Simulation summary

With PBEsol, we obtain for a 6-atom gold cluster on oxygen-covered W(110) (1/2 monolayer, three-fold hollows, 2×1) (lowest form found, unreacted with the surface) (remark: the same calculation in r2SCAN+rVV10 missed its lab check; a larger cell may hold a lower, longer shape) an energy gain per atom on clustering of isolated adatoms (positive if clustering is favourable) of -0.03 eV, an E_detach (one atom to an isolated adatom) of 0.00 eV, a per-atom energy with the bulk metal as zero of 0.37 eV, an E_b/n relative to isolated gas-phase atoms (positive = bound) of 3.36 eV, an energy required to break up into separate 4- and 2-atom clusters on the surface of -0.46 eV and an energy required to break up into separate 3- and 3-atom clusters on the surface of -1.21 eV.